Calculations on a free-standing 2D crystal of Cu2WS4 (copper tungsten sulfide) (uniaxial strain εyy = +2%, y in-plane and ⊥ shortest lattice vector) with PW91+U yield a directional harmonic mean hole mass ⟨1/mh*⟩⁻¹ of 0.600 m0, an E_strained − E_unstrained of 2.379 meV per atom and a uniaxial stress (tension positive) of 0.905 N/m.
Calculations on IrCo2Ni (P3m1, No. 156) (ε_[1-100] = -0.5%, uniaxial) with GGA-PBE yield a magnetic moment of 1.1 Bohr magnetons per atom.